First-principles data

According to HSE06-D3(BJ)//r²SCAN+rVV10, the reaction AlCl3(CO)* + 3 H* (on O) → Al vacancy holding 3 H + AlCl3(CO)(g) at a top Al atom (originally bonded to 3 O) on pristine amorphous Al2O3 surface (1.11 nm² surface cell) (remark: not checked against measurements; a state may be metastable; one patch of a glass that a learned potential made) has a ΔE_des of the etch product of 2.93 eV.
According to r²SCAN+rVV10, the reaction Cu(CNCH3)* + Cl* → Cu vacancy + CuCl(CNCH3)(g) at a top Cu atom (originally bonded to 3 Cl) on CuCl(110) (1.60 nm² cell) (remark: not checked against measurements; the whole slab distorted, so it may not be the real surface) has a ΔE_des of the etch product of 1.80 eV.
According to ωB97M-V//r²SCAN+rVV10, the reaction Hf(NH2)3* + F* → Hf vacancy + HfF(NH2)3(g) at a top Hf atom (originally bonded to 6 F; already out on the surface, 6.3 Å from its lattice site) on F-covered monoclinic HfO2(-111), 18.3 F atoms/nm² (1.31 nm² supercell with the surface rebuilt) (remark: not checked against measurements; the surface has many rebuilt forms, and lower ones may exist; the surface is metastable, as it has a lower form) has a ΔE_des of the etch product of 3.92 eV.
At the r²SCAN+rVV10 level, the reaction Al(py)* + 3 F* → Al vacancy + AlF3(py)(g) (py = pyridine) at a top Al atom (originally bonded to 6 F) on α-AlF3(01-12) at its sixfold site (1.92 nm² cell) (remark: not checked against measurements; a state may be metastable) shows a ΔE_des of the etch product of 5.70 eV.